First-principles data

compound	space group	theory	remark	energy relative to the diamond structure [meV/atom]
rhombohedral graphite (carbon)	R-3m	TM	doubtful: it includes the strain energy of another functional's geometry	-39.08
germanium	P4_2/mnm	MS-PBEl	-	81.63